DFT (r2SCAN) predicts that strontium manganese trioxide (Pnma, orthorhombic) has a density of 5.06 g cm⁻³, an energy above the convex hull of competing phases of 29 meV atom⁻¹ and a cohesive energy per atom of 5.31 eV per atom.